Formula  Space group  Functional  Remark  Heat of formation [eV atom⁻¹]
Y4Ni8AlGaGe6  I-42m  N12  doubtful: it includes the strain energy of another functional's geometry  -0.8
Sn6SiO8  F-43m  r²SCAN+rVV10  doubtful: it includes the strain energy of another functional's geometry  -1.8